Computed values

- transition state of the gas-phase abstraction Ru(cod)(CO)3 + CH3 → Ru(cyclo[CH2CH2CHCHCH2CHCHCH])(CO)3 + CH4, doublet path; cod: 1,5-cyclooctadiene: ωB97X-D3(BJ) length of the C-H bond being cleaved 1.27 Å, MBO of the breaking C–H bond 0.57, incipient C–H bond distance 1.45 Å, Mayer bond index for the forming C-H bond 0.47
- gas-phase abstraction Co(Me-amd)2 + OH → Co(CH3NC(CH2)NCH3)(Me-amd) + H2O, Me-amd: N,N'-dimethylacetamidinate: ωB97X-D3(BJ) reacting C-H bond length in reactant 1 1.10 Å, MBO(C–H) for the reacting bond in the first reactant 0.94, first reactant's Hirshfeld charge on cobalt 0.37 e, first-reactant Hirshfeld net charge on the reacting C -0.11 e
- the product complex of the gas-phase abstraction Cu(iPr-amd) + O → Cu(CH3CH(CH3)NC(CH3)NC(CH3)CH3) + OH, triplet; iPr-amd: N,N'-diisopropylacetamidinate: ωB97X-D3(BJ) r(C–H) of the scissile bond 4.59 Å, Mayer bond order of the C–H bond broken in the reaction 0.00, distance between the O and H atoms that become bonded in the reaction 0.96 Å, bond order (Mayer) of the O–H bond formed on going from reactants to products 0.95
- Nb(CH₂)(CH₃)₂Cl₂ + CH₄ abstraction channel of the gas-phase Nb(CH₃)₃Cl₂ + CH₃ reaction: ωB97X-D3(BJ) reacting C-H bond length in reactant 1 1.10 Å, MBO(C–H) for the reacting bond in the first reactant 0.92, first reactant's Hirshfeld charge on niobium 0.79 e, first-reactant Hirshfeld net charge on the reacting C -0.28 e